Calculated properties

BaAu$_{2}$Zn$_{3}$ [P6/mmm, no. 191] by r²SCAN → DOS(E$_{F}$) (with SOC) 0.48 per eV per atom
HfTa$_{2}$Mo$_{3}$ [P4/mmm, no. 123] by r²SCAN → DOS(E$_{F}$) (with SOC) 1.06 per eV per atom
ThPb [I41/amd] by r²SCAN → DOS(E$_{F}$) (with SOC) 0.92 per eV per atom
Mg$_{2}$Pt$_{5}$Si$_{3}$ [Cmc2$_{1}$, no. 36] by r²SCAN → DOS(E$_{F}$) (with SOC) 0.26 per eV per atom, spin-orbit-corrected cohesive energy E$_{coh}$ 5.05 eV/atom
Sc4IrCu2In [R-3m] by r²SCAN → DOS(E$_{F}$) (with SOC) 0.55 per eV per atom
Ca$_{2}$Pd$_{2}$Pt$_{6}$P [Amm2, no. 38] by r²SCAN → DOS(E$_{F}$) (with SOC) 0.43 per eV per atom
Pt$_{12}$CuSn$_{3}$ [P4/mmm, no. 123] by r²SCAN → DOS(E$_{F}$) (with SOC) 0.55 per eV per atom
Mg2Ir2Ge [C2/c] by r²SCAN → DOS(E$_{F}$) (with SOC) 0.14 per eV per atom